DFT results

compound; symmetry; system; method; result
V4Cr; I4/m; -; OFR2; density of states N(E) averaged over approximately EF ± 0.2 eV 1.416 states/eV per atom
InB3Sb2As2; Amm2; -3% (001) biaxial strain; r2SCAN; "density of states N(E) averaged over approximately EF ± 0.2 eV 0.182 states/eV per atom; energy relative to the unstrained structure 17.63 meV/atom; average in-plane normal stress (+ tensile, − compressive) -5.189 GPa"
HfMnPtRh; F-43m; -; SCAN; "density of states N(E) averaged over approximately EF ± 0.2 eV 0.618 states/eV per atom; average Fermi velocity 5.496 10⁵ m/s; electron spin polarization in an energy window around EF -16.47 %; largest on-site spin moment 4.185 μ_B"
HfAg5; P-62m; -; WC; density of states N(E) averaged over approximately EF ± 0.2 eV 0.619 states/eV per atom
Ga3Al2N4P; R3m; -0.5% biaxial strain in the (10-10) plane; HSE06; "density of states N(E) averaged over approximately EF ± 0.2 eV 0.047 states/eV per atom; energy relative to the unstrained structure 0.690 meV/atom; average in-plane normal stress (+ tensile, − compressive) -1.789 GPa"
SnSi3; Cmcm; -2% (001) biaxial strain; r2SCAN; "density of states N(E) averaged over approximately EF ± 0.2 eV 0.075 states/eV per atom; energy relative to the unstrained structure 9.446 meV/atom; average in-plane normal stress (+ tensile, − compressive) -3.340 GPa"
W3Mo; Pm-3n; -; r2SCAN; "density of states N(E) averaged over approximately EF ± 0.2 eV 0.313 states/eV per atom; VRH shear modulus G 138.2 GPa; Young's modulus (Voigt–Reuss–Hill average) 360.2 GPa; elastic tensor component C11 610.1 GPa; elastic tensor component C12 153.5 GPa; elastic tensor component C44 97.51 GPa"
CSi3; P-6m2; +0.75% (0001) biaxial strain; rSCAN; density of states N(E) averaged over approximately EF ± 0.2 eV 0.119 states/eV per atom
Ti3Ru; P4/mmm; -; PBEsol; "density of states N(E) averaged over approximately EF ± 0.2 eV 1.256 states/eV per atom; average Fermi velocity 2.888 10⁵ m/s; Drude plasma energy ħω_p averaged over directions 4.692 eV; basal-plane Drude plasma energy ħω_p 5.002 eV; intraband plasma frequency ωp (E ∥ c) 4.001 eV; product of resistivity and electron mean free path, averaged over directions 7.943 10⁻¹⁶ Ω m²"
ThSiSe; I4/mmm; +1.5% [110]/[001] shear strain; r2SCAN-L; "density of states N(E) averaged over approximately EF ± 0.2 eV 0.130 states/eV per atom; energy relative to the unstrained structure 0.980 meV/atom; σ_shear 0.881 GPa"
Ba4LiZn; P4/mmm; -; HSE06; "density of states N(E) averaged over approximately EF ± 0.2 eV 1.065 states/eV per atom; VRH shear modulus G 7.31 GPa; Young's modulus (Voigt–Reuss–Hill average) 17.96 GPa; elastic tensor component C11 24.34 GPa; elastic tensor component C12 4.34 GPa; elastic tensor component C13 5.74 GPa"
V3S2Se4; P-3m1; on the lattice of Sn3S2Se4; r2SCAN+D3(BJ); "density of states N(E) averaged over approximately EF ± 0.2 eV 0.778 states/eV per atom; electron spin polarization in an energy window around EF 84.07 %; largest on-site spin moment 1.582 μ_B"